Calculated properties

Q: What does r2SCAN+rVV10 give for ZnInGaTe2S2 (P1)?
A: The linear pressure coefficient of Eg is 87.6 meV/GPa, the theoretical volume deformation potential of the band gap aV is -3.35 eV, the theoretical change in the smallest direct energy gap per unit volumetric strain is -3.28 eV and the modulus of hydrostatic compression is 38.2 GPa.

Task: estimate the r2SCAN result for KGeIO6 (P312, trigonal).
Answer: linear pressure coefficient of Eg 57.0 meV/GPa, theoretical volume deformation potential of the band gap aV -2.72 eV, theoretical change in the smallest direct energy gap per unit volumetric strain -2.78 eV and modulus of hydrostatic compression 47.7 GPa

Q: What does r2SCAN+rVV10 give for BaAg2SnSe2S2 (C2)?
A: The linear pressure coefficient of Eg is -59.6 meV/GPa, the theoretical volume deformation potential of the band gap aV is 2.19 eV, the theoretical change in the smallest direct energy gap per unit volumetric strain is 1.88 eV and the modulus of hydrostatic compression is 36.7 GPa.

Task: estimate the r2SCAN result for CuAuSe4 (P2_1/m, monoclinic).
Answer: linear pressure coefficient of Eg -81.3 meV/GPa, theoretical volume deformation potential of the band gap aV 2.61 eV, theoretical change in the smallest direct energy gap per unit volumetric strain 1.10 eV and modulus of hydrostatic compression 32.1 GPa

Task: estimate the r2SCAN result for K2Zn3O4 (C2/c).
Answer: linear pressure coefficient of Eg 49.1 meV/GPa, theoretical volume deformation potential of the band gap aV -2.91 eV, theoretical change in the smallest direct energy gap per unit volumetric strain -2.91 eV and modulus of hydrostatic compression 59.3 GPa

Task: estimate the r2SCAN result for Na(H3PO4)(H2PO4) (P21/c).
Answer: linear pressure coefficient of Eg 114 meV/GPa, theoretical volume deformation potential of the band gap aV -3.33 eV, theoretical change in the smallest direct energy gap per unit volumetric strain -3.33 eV and modulus of hydrostatic compression 29.2 GPa

Q: What does r2SCAN give for La3InO6 (Cmc2_1, orthorhombic)?
A: The linear pressure coefficient of Eg is 8.5 meV/GPa, the theoretical volume deformation potential of the band gap aV is -1.01 eV, the theoretical change in the smallest direct energy gap per unit volumetric strain is -1.79 eV and the modulus of hydrostatic compression is 119 GPa.

Task: estimate the r2SCAN result for NdMo2SbO9 (C2/c, monoclinic) (remark: 4f levels left out).
Answer: linear pressure coefficient of Eg -39.0 meV/GPa, theoretical volume deformation potential of the band gap aV 1.78 eV, theoretical change in the smallest direct energy gap per unit volumetric strain 1.80 eV and modulus of hydrostatic compression 45.7 GPa